First-principles data

Calculations on CdSbTe2Cl (C2/m) with DFT (LDA) (remark: doubtful: it includes the strain energy of another functional's geometry) yield a formation energy of -0.39 eV/atom.
Calculations on Cs2BiSbO4 (C2) with DFT-r2SCAN yield a formation energy of -1.55 eV/atom.
Calculations on YTi2Ru3 (P4/mmm) with DFT-PBEsol yield a formation energy of -0.54 eV/atom.
Calculations on NbW2Re4 (I4mm) with SCAN+rVV10 yield a formation energy of 0.03 eV/atom.
Calculations on MgIn2Se2S2 (C2) with DFT-r2SCAN yield a formation energy of -0.97 eV/atom.
Calculations on aluminium orthophosphate (Cmcm) with SevenNet-l3i5+D3(BJ) (machine-learned potential) yield a formation energy of -2.62 eV/atom. When AlPO4 (phase not stated) is measured, the formation enthalpy is -2.9949 eV/atom (single crystal, 298 K).
With DFT-HSE06, we obtain for Cs2PtCl4IBr (I4mm) (remark: doubtful: it includes the strain energy of another functional's geometry) a formation energy of -1.28 eV/atom.
With MS2, we obtain for AgIn2AsS2 (I-4m2) a formation energy of -0.34 eV/atom.
With DFT-PBEsol, we obtain for BaIr2In9 (P6/mmm) a formation energy of -0.29 eV/atom.
With PET-OMat-S (machine-learned potential), we obtain for MnCuSn (Pnma) a formation energy of 0.13 eV/atom.
Calculations on MnRhPt6 (I4/mmm) with SevenNet-l3i5 (machine-learned potential) yield a formation energy of -0.20 eV/atom.
With r2SCAN+rVV10, we obtain for PbWSSe3 (Pm) a formation energy of -0.35 eV/atom.